Computed values

[r2SCAN] ScPd₄Au₅(001) surface [P1̄], 6.1 Å slab: workfunction = 5.01 eV